Simulation summary

At the ωB97M-V//ωB97X-D3(BJ) level, gaseous Zr(NHtBu)(OMe)3 (name: (tert-butylamido)trimethoxozirconium) (remark: the ion is at best metastable) shows a Zr 4d component of the MO hosting the attached electron after geometry relaxation of the anion of 44 %, a Zr 5s component of the MO hosting the attached electron after geometry relaxation of the anion of 30 %, a portion of the geometry-optimised anion's extra-electron orbital falling outside the shells occupied in the free atoms of 16 % and an RMS orbital radius of the additional electron in the relaxed negative ion of 2.4 angstrom.
According to ωB97M-V//ωB97X-D3(BJ), gaseous Zr(NHMe)(NMe2)3 (name: tris(dimethylamido)(methylamido)zirconium) (remark: the ion is at best metastable) has a Zr 4d component of the MO hosting the attached electron after geometry relaxation of the anion of 64 %, a Zr 5s component of the MO hosting the attached electron after geometry relaxation of the anion of 20 %, a N 2p component of the MO hosting the attached electron after geometry relaxation of the anion of 4 %, a portion of the geometry-optimised anion's extra-electron orbital falling outside the shells occupied in the free atoms of 6 % and an RMS orbital radius of the additional electron in the relaxed negative ion of 2.2 angstrom.